Calculations on Au (111) [Fm3̄m] on KI (100) [Fm3̄m] with r2SCAN+rVV10 with HSE06 band edges (remark: this method failed a lab check: a barrier's change between two metals on one substrate) yield an electron barrier of 2.62 eV and a hole barrier of 2.09 eV.

With r²SCAN, we obtain for tetragonal intermetallic Hf₉HgSn₂ [P4/mmm] a magnetic moment of 0.00 μB/atom.

Calculations on a BaO (100) [Fm3̄m]/CsPbBr₃ (010) [Pnma] stack with r2SCAN+rVV10 with HSE06 band edges yield a valence offset (film less substrate) of -0.600 eV and a conduction offset (film less substrate) of 0.959 eV.

With r2SCAN+rVV10, we obtain for MgPd (111) [Pm3̄m] with a Co (0001) [P6₃/mmc] overlayer a work of separation of 2.97 J/m², a shortest distance across of 2.52 Å and a contact potential of 0.379 eV.

Calculations on LiTl (111) [Pm3̄m] with a PtCoO₂ (0001) [R3̄m] overlayer, fit 2 with r2SCAN+rVV10 yield a work of separation of 4.12 J/m², a shortest distance across of 2.51 Å and a contact potential of 2.08 eV.

With r2SCAN+rVV10 with HSE06 band edges, we obtain for a SrF₂ (110) [Fm3̄m]/CuGaSe₂ (110) [I4̄2d] stack a valence offset (film less substrate) of -5.09 eV and a conduction offset (film less substrate) of 2.62 eV.

With r²SCAN, we obtain for tetragonal ordered ZnTe₀.₁₂₅Se₀.₂₅S₀.₆₂₅ [I4̄] a formation energy of -0.87 eV/atom.

Calculations on CaS (100) [Fm3̄m] with a Sm (0001) [P6₃/mmc] overlayer with r2SCAN+rVV10 yield a shortest distance across of 2.86 Å and an interface dipole of 1.15 eV.

Calculations on ReC [P-6m2] with r²SCAN yield a magnetic moment of 0.00 μB/atom.

Calculations on NaB13C2 [Imma] with rev-vdW-DF2 yield a magnetic moment of 0.00 μB/atom.

Calculations on TiTa2C2 [R-3m] with r²SCAN yield a density of 11.65 g/cm³, an energy above competing phases of -24 meV/atom, a cohesive energy of 8.02 eV/atom and a states at Fermi level of 0.19 per eV per atom.

With r2SCAN+rVV10, we obtain for BaTiO₃ (100) [P4mm] with a CdS (110) [F4̄3m] overlayer a work of separation of 0.797 J/m², a shortest distance across of 2.38 Å and an interface dipole of 0.811 eV.